DFT results

At the r²SCAN level, SnO₂ (tetragonal, P42/mnm) with 3.12% W occupancy of the Sn site (8.6×10²⁰ cm⁻³) (periodic array of neutral dopants, at the undoped r2SCAN lattice, site symmetry mmm) (remark: not checked against measurements) shows an average first-shell distance around tungsten of 1.980 angstrom, a shortest distance from W to an atom in its first coordination shell of 1.953 angstrom, a d_max(W–NN) of 1.994 angstrom, a deviation of the tungsten position from the ideal site of 0.00 angstrom, a total magnetization per dopant atom of 0.99 μ_B and an avg. NN bond length of the replaced host atom (undoped) of 2.064 angstrom.